MnAsS4 [C2/m], 2D form, thickness of 2 layers by rVV10 -> cleavage energy E_cl 0.42 J/m^2
Fe2Co3Ge [P-3m1] by DFT-PBEsol -> magnetization M 1.62 Bohr magnetons per atom
FeCo2Pt3Ni2(110) surface [P4mm], t_film = 9.4 Å by DFT-PBEsol -> magnetization M 1.11 Bohr magnetons per atom
calcium metatantalate [C2/m] by DFT-HSE06 -> theoretical max. energy gap near E_F 5.895 eV, theoretical HOMO-LUMO gap 5.895 eV; vs experiment: CaTa2O6 (phase not stated): band gap 4.0 eV
Zr2MoN3 [C2/m], neutral N monovacancy (VN) (site 2 of 4), simulation box of 36 atoms by DFT-r2SCAN -> electronic density of states near the Fermi level (within about 0.4 eV) 0.316 states/eV per atom
2H-vanadium diselenide, neutral interstitial H (H_i), simulation box of 24 atoms by r²SCAN+D3(BJ) -> total magnetic moment per cell 6.981 μ_B, largest single-site spin moment (m_max) 1.102 μ_B
RuNiSi [P3m1] by MACE-MPA-0 (machine-learned potential) -> G_H 39.25 GPa, Young's modulus E in the Hill approximation 111.6 GPa, c11 359.5 GPa, c12 249.8 GPa, c13 156.4 GPa, c33 326.8 GPa
RuCoCu [P-3m1] by DFT-r2SCAN -> theoretical bandgap energy 0.00 eV
Ba4Au3, (10-11)-oriented slab, thickness ≈ 9 Å by DFT-PBEsol -> theoretical bandgap energy 0.00 eV
In2HfSiO7 [Cm] by DFT-HSE06 (remark: doubtful) -> harmonic mean of the directional hole effective masses 2.399 m_0
SrMnSn [P4/nmm], neutral Sn monovacancy (VSn), simulation box of 24 atoms by r²SCANh (remark: doubtful) -> total magnetic moment per cell 0.000 μ_B
Tl2Cu2GeTe4(110) surface [Fmm2], t_film = 8.3 Å by DFT-r2SCAN -> surface energy 0.18 J/m^2